Q: What does HSE06 hybrid DFT give for MgY2Sc (P4/mmm)?
A: The formation energy from the elements is -0.05 eV atom⁻¹.

Task: estimate the DFT (PBEsol) result for Cs2PoBr2Cl4 (I4/mmm, No. 139).
Answer: formation energy from the elements -1.41 eV atom⁻¹

Q: What does DFT-LDA give for CdRb2F6 (Fm-3m, No. 225)?
A: The formation energy from the elements is -2.21 eV atom⁻¹.

Task: estimate the SCAN+rVV10 result for YLiS2 (I41/amd, No. 141).
Answer: formation energy from the elements -2.19 eV atom⁻¹